First-principles data

| Crystal | Symmetry | Theory | Result |
|---|---|---|---|
| Co2CrGe | P4/mmm, tetragonal | r²SCAN | mean atomic volume 11.6 Å^3/atom |
| Ge2BiIn3Te8 | Pm, monoclinic | LDA | D(E) averaged from about 0.4 eV below to about 0.4 eV above EF 0.270 states/eV per atom |